Computed values

GaP, tellurium–silicon defect pair (Te_P–Si_Ga), charge +1, spin 1/2, about C3v symmetry, nucleus: Ga with 4 P at 2.36 to 2.37 Å, 7.74 Å from the atom with the most spin, mean of 6 alike / hybrid DFT (HSE06) (remark: this charge is never the stable one) / spin density integrated over the atom's Voronoi cell: 0.003 electrons / atomic s spin population ρ_s (PAW sphere): 0.001 electrons / p contribution to the site's PAW-sphere spin magnetisation: 0.001 electrons
InP, platinum atom occupying an indium lattice site (Pt_In), charge +1, spin 1, about Cs symmetry, nucleus: In with 4 P at 2.55 to 2.60 Å, 4.15 Å from the atom with the most spin, mean of 2 alike / hybrid DFT (HSE06) (remark: the ground state is unsure) / spin density integrated over the atom's Voronoi cell: 0.020 electrons / atomic s spin population ρ_s (PAW sphere): 0.002 electrons / p contribution to the site's PAW-sphere spin magnetisation: 0.013 electrons / d-projected spin magnetization within the atom's PAW sphere: 0.007 electrons
monoclinic ZrO2 (P21/c, #14), scandium–fluorine defect pair (Sc_Zr–F_O), charge +1, spin 1/2, on the O site with 3 Zr at a mean 2.09 Å, about C1 symmetry, nucleus: Sc with 6 O at 2.08 to 2.22 Å and 1 F at 2.19 Å, part of the defect, 2.16 Å from the atom with the most spin / PBEsol on HSE06 geometries / spin density integrated over the atom's Voronoi cell: -0.005 electrons
Si, zinc–tellurium defect pair (Zn_Si–Te_Si), charge +1, spin 1/2, about Cs symmetry, nucleus: Te with 3 Si at 2.58 to 2.59 Å and 1 Zn at 2.69 Å, part of the defect, 3.94 Å from the atom with the most spin / hybrid DFT (HSE06) (remark: probably depends on the cell's size) / spin density integrated over the atom's Voronoi cell: 0.004 electrons / atomic s spin population ρ_s (PAW sphere): -0.001 electrons / p contribution to the site's PAW-sphere spin magnetisation: 0.001 electrons / d-projected spin magnetization within the atom's PAW sphere: 0.002 electrons
Ge, gold substitutional (Au_Ge), at the measured lattice, charge -2, spin 1/2, about Cs symmetry, nucleus: Ge with 3 Ge at 2.43 to 2.46 Å and 1 Au at 2.45 Å, with the most spin / DD-PBE0 on HSE06 geometries (remark: sensitive to the k-mesh) / spin density integrated over the atom's Voronoi cell: 0.165 electrons
monoclinic HfO2 (P21/c, #14), titanium–silicon defect pair (Ti_Hf–Si_Hf), charge -1, spin 1/2, about C1 symmetry, nucleus: Ti with 7 O at 2.01 to 2.33 Å and 1 Si at 2.83 Å, part of the defect and with the most spin / r2SCAN on HSE06 geometries / spin density integrated over the atom's Voronoi cell: 0.884 electrons
beta-Ga2O3 (C2/m), In on Ga's site next to Li on Ga's site, charge -1, spin 1/2, on the Ga site with 4 O at a mean 1.84 Å and the Ga site with 6 O at a mean 2.00 Å, about C1 symmetry, nucleus: Ga with 6 O at 1.92 to 2.07 Å, 1.98 Å from the atom with the most spin / PBEsol on HSE06 geometries / spin density integrated over the atom's Voronoi cell: -0.005 electrons
4H-SiC (P63mc, #186), defect pair of a fluorine interstitial and a vanadium atom occupying a silicon lattice site, 4H polytype, charge -1, spin 1/2, on the hexagonal site of Si, about Cs symmetry, nucleus: C with 3 Si at 1.85 to 1.87 Å and 1 V at 1.99 Å, 1.99 Å from the atom with the most spin / r2SCAN on HSE06 geometries / spin density integrated over the atom's Voronoi cell: 0.001 electrons
A-La2O3, yttrium–yttrium defect pair (Y_La–Y_La), charge +1, spin 1/2, about Cs symmetry, nucleus: La with 7 O at 2.35 to 2.74 Å, 4.76 Å from the atom with the most spin / DD-PBE0 on HSE06 geometries / spin density integrated over the atom's Voronoi cell: 0.003 electrons
diamond (C), gold substitutional (Au_C), charge -2, spin 1/2, about Cs symmetry, nucleus: C with 4 C at 1.52 to 1.55 Å, 2.32 Å from the atom with the most spin / r2SCAN on HSE06 geometries / spin density integrated over the atom's Voronoi cell: 0.024 electrons
rutile SnO2 (P42/mnm), Ni on Sn's site, charge +1, spin 1/2, about C2v symmetry, nucleus: Ni with 6 O at 1.85 to 1.93 Å, part of the defect, 1.93 Å from the atom with the most spin / PBEsol on HSE06 geometries / spin density integrated over the atom's Voronoi cell: 0.005 electrons
ordered Hf0.5Zr0.5O2 (Pc, #7), tungsten–aluminum defect pair (W_Hf–Al_Zr), polar orthorhombic phase, Hf and Zr in alternate (001) planes, charge -1, spin 1, about C1 symmetry, nucleus: W with 7 O at 2.02 to 2.27 Å, part of the defect and with the most spin / PBEsol on HSE06 geometries / spin density integrated over the atom's Voronoi cell: 1.385 electrons